First-principles data

crystal & case & theory & remark & result \\
\hline
atomic O adsorbed on Mo(110) precovered with 1.7 (Cp) per nm² & 1.75 nm² cell & rev-vdW-DF2 & this method missed its lab check on clean surfaces & formation energy (against H2O(g) and H2(g)) -1.83 eV \\
substitutional N on the O site in amorphous In-Zn-O (In:Zn = 1:5) & fourfold oxygen site, bonds before substitution 2.02, 2.04 and 2.05 Å to Zn and 2.30 Å to In, ε_F at the CBM, ½N₂ and ½O₂ as references & DFT (r2SCAN) & a learned potential made the glass; not checked against measurements, and a related check on crystals missed; one site in one model & formation energy (charge +1) 4.72 eV; formation energy (charge -1) 4.00 eV \\
COOH adsorbed on Al-terminated Al3Ta(110) & - & RPBE//rev-vdW-DF2 & the same calculation in rev-vdW-DF2 missed its lab check & formation energy (against H2O(g), CH4(g) and H2(g)) 1.79 eV \\
N on O's site in amorphous In-Ga oxide (In:Ga = 1:2) & at an O site originally bonded to Ga at 1.78 Å, In at 2.05 Å, In at 2.12 Å, Fermi level at the conduction band minimum, against ½N2 and ½O2 & HSE06 (relaxed in HSE06) & a learned potential made the glass; not checked against measurements, and a related check on crystals missed; one site in one model; includes a lasting rearrangement of the glass & formation energy (charge +1) 6.72 eV \\
CCHCO on Co(0001) & - & rev-vdW-DF2 & this method missed its lab check & formation energy (against CH4(g), H2O(g) and H2(g)) 4.09 eV \\
SiCl on a tetragonal MoSi₂(110) surface terminated by both Mo and Si atoms & - & RPBE//rev-vdW-DF2 & the same calculation in rev-vdW-DF2 missed its lab check & formation energy (against SiH4(g), HCl(g) and H2(g)) -1.12 eV \\
AlH(CH₃) adsorbate on the NiAl(110) slab with mixed Al–Ni termination and a pre-existing adlayer of 8.5 CO units per nm² & A = 0.94 nm² & RPBE//rev-vdW-DF2 & the same calculation in rev-vdW-DF2 missed its lab check on clean surfaces; the layer rearranges into a higher form than its reference, and a lower one may exist & formation energy (against Al(s) and CH4(g)) 1.18 eV \\
peroxide O-O dimer (self-trapped holes, defect charge +2) in amorphous In-Ga-O (2:1 In:Ga) & within a few Å of an O atom contributing to the VBM, initially threefold coordinated by In (2.06, 2.10, 2.28 Å), electron chemical potential at the CBM, perfect film as reference & hybrid DFT (HSE06) & a learned potential made the glass; not checked against measurements, and a related check on crystals missed; one site in one model & formation energy (charge +2) 2.65 eV \\
B2 adsorbed on Si-terminated NiSi2(111) & - & r2SCAN+rVV10//rev-vdW-DF2 & the same calculation in rev-vdW-DF2 missed its lab check & formation energy (against BH3(g) and H2(g)) 0.03 eV \\
O vacancy near the SiO₂/Si₃N₄ interface & 2-coordinated site (all Si) in a-SiO₂, 5.1 Å away from interface 1, E_F at the top of the a-Si₃N₄ valence band, μ set by molecular O₂ & hybrid DFT (HSE06) & one site in one model; includes a wider rearrangement of the stack; not converged with the cell's size; not checked against measurements & formation energy (charge +2) 3.46 eV \\
CF₂C(O)CCO on Cu(111) & - & RPBE//rev-vdW-DF2 & the same calculation in rev-vdW-DF2 missed its lab check & formation energy (against H2O(g), CH4(g), HF(g) and H2(g)) 10.43 eV \\
SiHBr on the Si-terminated C49-TiSi₂(021) surface (a < c < b) & - & rev-vdW-DF2 & this method missed its lab check; some starts fell apart, so it may be short-lived & formation energy (against SiH4(g), HBr(g) and H2(g)) -1.53 eV \\
SiH3 adsorbed on Ir(111) precovered with 7.8 Si per nm² & 1.03 nm² cell & optB88-vdW//rev-vdW-DF2 & the same calculation in rev-vdW-DF2 missed its lab check on clean surfaces & formation energy (against SiH4(g) and H2(g)) -0.76 eV \\
Ti(CH₃)₂ adsorbed on the N/Ti-terminated TiN(100) surface & - & r2SCAN+rVV10//rev-vdW-DF2 & the same calculation in rev-vdW-DF2 missed its lab check & formation energy (against Ti(s), CH4(g) and H2(g)) 0.87 eV \\
interstitial O in amorphous In-Ga-Zn oxide (In:Ga:Zn = 1:2:1) & at a site where it rests at charge 0 as a peroxide ion, with O bonded to Ga at 1.97 Å, Zn at 2.06 Å, and O bonded to In at 2.15 Å, In at 2.16 Å, Fermi level at the conduction band minimum, against ½O2 & DD-PBE0 & a learned potential made the glass; not checked against measurements, and a related check on crystals missed; one site in one model & formation energy (charge 0) 0.68 eV; formation energy (charge -2) -1.85 eV \\
CH₂CHCH₂/CoSi(100) adsorption system (Co/Si-terminated, precovered with 13.7 Si atoms nm⁻²) & A = 1.17 nm² & RPBE//rev-vdW-DF2 & the same calculation in rev-vdW-DF2 missed its lab check on clean surfaces; the surface itself rearranges; the layer rearranges into a higher form than its reference, and a lower one may exist & formation energy (against CH4(g) and H2(g)) 2.63 eV; change in adsorption energy from the clean surface (positive if weaker) -0.27 eV \\
SiOC(CH3)(CHC(CH3)(O)) adsorbed on Ru/Si-terminated CsCl-type RuSi(110) & - & optB88-vdW//rev-vdW-DF2 & the same calculation in rev-vdW-DF2 missed its lab check & formation energy (against CH4(g), H2O(g), SiH4(g) and H2(g)) 3.95 eV \\
an interstitial O2 molecule in amorphous Ga-Zn oxide (Ga:Zn = 1:5) & at a site beside a void where it rests at charge 0 as a triplet O2 molecule, with O bonded to no metal, and O bonded to Zn at 2.38 Å, Fermi level at the conduction band minimum, against O2 gas & HSE06 (relaxed in HSE06) & a learned potential made the glass; not checked against measurements, and a related check on crystals missed; without dispersion; one site in one model; includes a lasting rearrangement of the glass & formation energy (charge -2) -1.40 eV \\
additional CH on Ru(0001) already covered with 9.8 CH/nm² & A = 1.02 nm² & optB88-vdW//rev-vdW-DF2 & the same calculation in rev-vdW-DF2 missed its lab check on clean surfaces & formation energy (against CH4(g) and H2(g)) 0.85 eV; change in adsorption energy from the clean surface (positive if weaker) 0.37 eV \\
interstitial oxygen in amorphous Ga₂O₃ & site hosting a peroxo group at defect charge 0, each O bound to two Ga (1.92, 2.08 Å for one and 1.89, 2.10 Å for the other), Fermi level at the bottom of the conduction band, with respect to 1/2 O₂ & DFT (r2SCAN) & a learned potential made the glass; not checked against measurements, and a related check on crystals missed; a single hole may be bound too weakly; one site in one model & formation energy (charge -1) -0.20 eV \\
F interstitial in amorphous In-Ga-Zn-O (In:Ga:Zn = 3:1:2) & site of a threefold-coordinated fluoride anion at charge -1, F bound to Ga at 2.22 Å and In at 2.28 and 2.44 Å, E_F at the bottom of the conduction band, with respect to ½F₂ & DFT (r2SCAN) & a learned potential made the glass; not checked against measurements; one site in one model; includes a lasting rearrangement of the glass & formation energy (charge -1) -3.39 eV \\
Ta(HCl)(NH₂)Cl₂ on N-terminated ε-TaN(101̄1) & - & r2SCAN+rVV10//rev-vdW-DF2 & the same calculation in rev-vdW-DF2 missed its lab check; some starts fell apart, so it may be short-lived & formation energy (against Ta(s), HCl(g), NH3(g) and H2(g)) -5.88 eV \\
substitutional N on the O site in amorphous In-Ga-O (In:Ga = 1:5) & at an O site with original Ga–O bond lengths of 1.84, 1.90 and 1.98 Å, E_F at the CBM, referenced to ½N₂ and ½O₂ & hybrid DFT (HSE06) & a learned potential made the glass; not checked against measurements, and a related check on crystals missed; a single hole may be bound too weakly; one site in one model & formation energy (charge 0) 4.59 eV \\
single water molecule incorporated molecularly or as two hydroxyl groups in amorphous indium gallium zinc oxide (In:Ga:Zn = 5:1:6) & at a site beside a void where it rests at charge 0 as two hydroxyls, with O bonded to In at 2.18 Å, In at 2.29 Å, In at 2.34 Å, and O bonded to Zn at 1.98 Å, In at 2.18 Å, Fermi level at the conduction band minimum, against water vapour & DFT (r2SCAN) & a learned potential made the glass; not checked against measurements, and a related check on crystals missed; without dispersion; one site in one model; includes a lasting rearrangement of the glass & formation energy (charge 0) -0.91 eV \\
C₂H₅ on W(110) & - & RPBE//rev-vdW-DF2 & the same calculation in rev-vdW-DF2 missed its lab check & formation energy (against CH4(g) and H2(g)) 1.29 eV \\
interstitial O in amorphous In-Ga-Zn oxide (In:Ga:Zn = 2:3:1) & at a site where it rests at charge 0 as a peroxide ion, with O bonded to Ga at 1.95 Å, In at 2.11 Å, and O bonded to Ga at 2.09 Å, In at 2.17 Å, In at 2.27 Å, Fermi level at the conduction band minimum, against ½O2 & HSE06 (relaxed in HSE06) & a learned potential made the glass; not checked against measurements, and a related check on crystals missed; one site in one model; a lower form of another sort isn't counted & formation energy (charge -1) 0.31 eV \\
interstitial F in amorphous In-Ga-Zn oxide (In:Ga:Zn = 1:4:1) & mean over sites, Fermi level at the conduction band minimum, against ½F2 & HSE06 (relaxed in HSE06) & a learned potential made the glass; not checked against measurements & formation energy (charge -1) -3.42 eV \\
Cl interstitial in amorphous In-Ga-O (In:Ga = 1:1) & where at net charge -1 it sits as a chloride ion forming 2.59 Å, 2.60 Å and 2.78 Å Cl–In bonds, electron chemical potential at the CBM, referred to (1/2)Cl₂ & DFT (r2SCAN) & a learned potential made the glass; not checked against measurements; one site in one model & formation energy (charge -1) -0.62 eV \\
BCl₂ on Rh(111) & - & rev-vdW-DF2 & this method missed its lab check & formation energy (against HCl(g), BH3(g) and H2(g)) -3.27 eV \\
substitutional Cl on the O site in amorphous In-Ga-O (In:Ga = 3:1) & E_F at CBM, vs. ½Cl₂ and ½O₂, original O-site coordination: 1 Ga (1.93 Å) + 3 In (2.14, 2.16, 2.27 Å) & HSE06 (relaxed in HSE06) & a learned potential made the glass; not checked against measurements; one site in one model & formation energy (charge +1) 2.28 eV \\
IrCl(CO)₂ on the silicon-terminated IrSi(011) surface, Miller index referred to axes b < a < c & - & RPBE//rev-vdW-DF2 & the same calculation in rev-vdW-DF2 missed its lab check & formation energy (against Ir(s), CH4(g), H2O(g), HCl(g) and H2(g)) 2.25 eV \\
vacant O site near the boundary between non-crystalline SiO₂ and non-crystalline InGaZnO₄ (model 2) & at a depth of 3.2 Å in amorphous InGaZnO₄ from interface 1, with 2 Ga and 1 Zn nearest neighbors, E_F = E_VBM of a-InGaZnO₄, relative to molecular O₂ & hybrid DFT (HSE06) & one site in one model; a nearby site is lower; a lower state of another sort isn't counted; not converged with the cell's size; a lower structure may be missing; not checked against measurements & formation energy (charge +2) -0.45 eV \\